{"compound": "ScTaO4", "space_group": "P21/c", "method": "MGGAC", "effective mass of electrons [mₑ]": 0.70}
{"compound": "NbVSe5", "space_group": "C2", "method": "LDA", "remark": "doubtful: it includes the strain energy of another functional's geometry", "formation energy [eV per atom]": -0.50}
{"compound": "SnSi4", "space_group": "Imm2", "method": "HSE06", "calculated smallest direct gap [eV]": 0.964}
{"compound": "YMgLa2", "space_group": "Fm-3m", "method": "WC", "average DOS within approximately ±0.2 eV of the Fermi level [states/eV per atom]": 1.405, "mean magnitude of the group velocity on the Fermi surface [10⁵ m/s]": 2.913}
{"compound": "MgCdZn3S5", "space_group": "R3m", "method": "PBEsol", "bulk elastic modulus [GPa]": 69}
{"compound": "Ge2Sn5C", "space_group": "Pmm2", "method": "LDA", "formation energy [eV per atom]": 0.44}
{"compound": "Cd2HgZnS4", "space_group": "Pmm2", "method": "r²SCAN", "remark": "without LO-TO splitting", "top zone-centre optical mode [cm^-1]": 308}
{"compound": "LaHg3Al", "space_group": "I4mm", "method": "HSEsol", "average volume per atom [A^3/atom]": 23.4}